crystal  symmetry  system  theory  isotropic ⁹Be hyperfine coupling a [MHz]  axial ⁹Be hyperfine coupling b (A∥ = a + 2b) [MHz]  quadrupole coupling eQVzz/h of ⁹Be [MHz]  net spin on the atom (in its Voronoi cell) [electrons]
aluminum nitride  -  Be–Si defect pair (Be_{Al}–Si_{Al}), charge +1, spin 1/2, about Cs symmetry, nucleus: Be with 3 N at 1.70 to 1.78 Å, part of the defect, 2.59 Å from the atom with the most spin  PBEsol on HSE06 geometries  -0.36  -0.45  1.89  0.011
C  Fd-3m  Be on C's site, charge +1, spin 3/2, about Td symmetry, nucleus: Be with 4 C at 1.69 to 1.70 Å, part of the defect and with the most spin  r²SCAN on HSE06 geometries  2.94  0.00  0.00  0.263